DFT results

Within HSE06 on r²SCAN+rVV10 geometries, (Mg, Sn)-codoped w-GaN with Mg on 16.7% and Sn on 16.7% of cation sites (stress-free, one quasi-random Ga32Mg8Sn8N48 cell, lowest unconstrained path found for polarization reversal in 48 formula units) (remark: not checked against measurements) is found to have a switching barrier of 95.0 meV per formula unit.
wurtzite AlN with O on 6.25% of the anion sites and compensating vacancies on 2.08% of the cation sites ((0001) film at -1% biaxial strain, Al47N45O3 cell, lowest unconstrained path found for polarization reversal in 48 formula units) was studied in r²SCAN+rVV10 (remark: not checked against measurements), where its switching barrier equals 88.1 meV per formula unit.